Computed values

Zn2SnO4 (P4122) with 6.25% of the Zn sites occupied by Zr (1.5×10²¹ cm⁻³), periodic supercell, dopant charge state q = 0, site next to 6 O, undoped r2SCAN cell parameters, site point group 2, SOC not included | TASK on r²SCAN geometries (remark: the same calculation in HSE06 missed its lab check; another form is close in energy, and other methods may prefer it) | theoretical change in the band gap on doping (between the host-like band edges) -0.049 eV
AlSb:Si (F-43m, N_Si = 2.7×10²⁰ cm⁻³, 1.56% of Sb sites), ordered doping with neutral centers, lattice parameters constrained to undoped r2SCAN+rVV10 values, excluding spin-orbit coupling | LAK on r²SCAN geometries (remark: the same calculation in HSE06 missed its lab check) | theoretical change in the band gap on doping (between the host-like band edges) -0.017 eV
bulk ZnTe (F-43m) in which Al substitutes for 6.25% of the Zn (N_Al = 1.1×10²¹ cm⁻³), ordered doping with neutral centers, lattice parameters constrained to undoped r2SCAN+rVV10 values, excluding spin-orbit coupling | LAK on r²SCAN geometries (remark: the same calculation in HSE06 missed its lab check) | theoretical change in the band gap on doping (between the host-like band edges) -0.023 eV
cubic BN (F-43m) with a 1.56% O fraction on the N sublattice (1.3×10²¹ cm⁻³), periodic dopants in charge state q = 0, undoped lattice parameters from r2SCAN, w/o SOC | LAK on r²SCAN geometries (remark: the same calculation in HSE06 missed its lab check) | theoretical change in the band gap on doping (between the host-like band edges) -0.058 eV
P63mc phase of AlN incorporating 1.3×10²¹ C atoms per cm³ in place of 2.78% of its Al atoms, q = 0 dopants in a periodic supercell, undoped-host r2SCAN lattice parameters, site symmetry Cs, scalar-relativistic | r2SCAN (remark: not checked against measurements; other states lie between the host-like edges) | theoretical change in the band gap on doping (between the host-like band edges) -0.277 eV
MgZnO2 (Pmc21) with F replacing 6.25% of the O atoms, i.e. 2.6×10²¹ F atoms per cm³, ordered alloy, periodic array of neutral dopants, site beside 2 Mg and 2 Zn, at the undoped r2SCAN lattice, site symmetry m, no spin-orbit coupling | r2SCAN (remark: the same calculation in HSE06 missed its lab check; another form is close in energy, and other methods may prefer it) | theoretical change in the band gap on doping (between the host-like band edges) -0.116 eV
ZnTe:I (F-43m, N_I = 2.8×10²⁰ cm⁻³, 1.56% of Te sites), ordered doping with neutral centers, lattice parameters constrained to undoped r2SCAN+rVV10 values, excluding spin-orbit coupling | LAK on r²SCAN geometries (remark: the same calculation in HSE06 missed its lab check) | theoretical change in the band gap on doping (between the host-like band edges) -0.021 eV
Ge (Fd-3m) with S on 0.781% of the Ge sites (3.4×10²⁰ cm⁻³), periodic array of neutral dopants, at the undoped r2SCAN lattice, no spin-orbit coupling, conduction band edge taken at L | TASK on r²SCAN geometries (remark: not checked against measurements; the band edge that is followed isn't the host's outermost in this method; its carriers are neither clearly free nor bound) | theoretical change in the band gap on doping (between the host-like band edges) -0.034 eV
Re-doped β-Ga2O3 (C2/m, 4.17% of Ga sites substituted, 1.6×10²¹ cm⁻³), neutral dopants periodically arranged on Cs sites with 6-fold oxygen coordination, undoped lattice constants from r2SCAN, SOC omitted | LAK on r²SCAN geometries (remark: the same calculation in HSE06 missed its lab check; dopant states pin the Fermi level, so the carrier count is an estimate) | theoretical change in the band gap on doping (between the host-like band edges) 0.130 eV
GaP:Cd (F-43m, N_Cd = 3.9×10²⁰ cm⁻³, 1.56% of Ga sites), periodic dopants in charge state q = 0, undoped lattice parameters from r2SCAN, w/o SOC | r2SCAN (remark: the same calculation in HSE06 missed its lab check) | theoretical change in the band gap on doping (between the host-like band edges) -0.059 eV
GaP:Si (F-43m, N_Si = 7.7×10²⁰ cm⁻³, 3.12% of P sites), periodic dopants in charge state q = 0, undoped lattice parameters from r2SCAN, w/o SOC | HSE06 on r²SCAN geometries (remark: this method missed its lab check) | theoretical change in the band gap on doping (between the host-like band edges) -0.152 eV
γ-InSe (R3m) doped with P on 3.12% of the Se sites (5.3×10²⁰ cm⁻³), bulk layered crystal, periodic neutral dopants, site beside 3 In (lower half of its layer, along z), undoped r2SCAN+rVV10 lattice, site symmetry 3m, no SOC | TASK on r²SCAN+rVV10 geometries (remark: the same calculation in HSE06 missed its lab check; another form is close in energy, and other methods may prefer it) | theoretical change in the band gap on doping (between the host-like band edges) -0.084 eV